r²SCAN predicts that Ti2W2Co3PtSi8 (#12) has a volume of 13 Å³/atom.